First-principles data

Crystal, Case, Theory, Remark, Nuclear quadrupole interaction constant C_Q(¹¹⁵In) [MHz], Electric field gradient asymmetry parameter
amorphous InGaZnO4 with a low mass density of 5.24 g cm⁻³, "In atom (bonded to 6 O; 3.61 Å from the defect) at interstitial H (charge -1; as a hydroxyl; nearest metals Ga at 2.3 Å, Zn at 2.6 Å, Ga at 2.7 Å, Ga at 3.0 Å and In at 3.6 Å)", DFT-r2SCAN, "such values missed their lab check, which had only other elements; a learned potential made the glass; metals trap two of the electrons, and in HSE06 such forms are almost never as stable as charge +1", -188, 0.34